* Mo2N5TaW2 in P3m1, O on the N site (O_N) (next to 3 Mo and 3 W), 1 in 20: DFT (PBE) length of lattice vector a 2.896 Å, cell length c 14.47 Å, mean dopant–neighbour distance over the 6 closest atoms 2.337 Å, relative change in volume per atom 0.930 %
* GeI4Sn, sheet: DFT (PBE) length of lattice vector a 4.422 Å, lattice parameter b 7.733 Å, z_max − z_min of the atomic positions 3.654 Å